Simulation summary

crystal, case, theory, Pt···Cl separation in the bond undergoing cleavage [Å], Mayer bond order (MBO) of the Pt–Cl bond being broken, H···N separation in the bond undergoing cleavage [Å], Mayer bond order (MBO) of the H–N bond being broken, bond-forming Pt···N distance [Å], Mayer bond order of the forming Pt-N bond
the transition state of the gas-phase protolysis PtCl2(CO)2 + (CH3)2NNH2 → Pt(CH3N(CH3)NH)Cl(CO)2 + HCl, singlet path, ωB97X-D3(BJ), 3.57, 0.10, 1.67, 0.12, 2.07, 0.81